Calculated properties

Q: What does DFT (PBEsol) give for Al2AsSb (R3m) (remark: without LO-TO splitting)?
A: The highest Γ-point phonon frequency is 362 1/cm.